Computed values

Ga₄SbAs₃ (P4̄3m) / r2SCAN and r2SCAN+rVV10 / static dielectric constant ε0 14.8
SnPtS₄ (P2/m) / r2SCAN and r2SCAN+rVV10 / static dielectric constant ε0 13.3
monazite-type calcium sulfate (P2₁/c) / r2SCAN / static dielectric constant ε0 8.9 [lab value: CaSO4 (anhydrite, Cmcm): static permittivity = 6.5 (at MHz frequencies)]
TaSmNaKO₅ (P4/nmm) / r2SCAN / static dielectric constant ε0 12.4
tritin tetroxide (P4₂/mbc) / r2SCAN / static dielectric constant ε0 13.0
SnCu₂BaSeS₃ (P1) / r2SCAN and r2SCAN+rVV10 / static dielectric constant ε0 10.7
magnesium iron hydride (Fm3̄m) / r2SCAN / static dielectric constant ε0 16.2
GeNb₂O₆ (R3) / r2SCAN / static dielectric constant ε0 41.7
Li6TeO6 (R-3) / r2SCAN / static dielectric constant ε0 10.7
HoAsO4 (I41/amd) / r2SCAN / static dielectric constant ε0 9.2
TiGa₄O₈ (C2/m) / r2SCAN / static dielectric constant ε0 35.7
BaGeV2O8 (C2/m) / r2SCAN / static dielectric constant ε0 10.5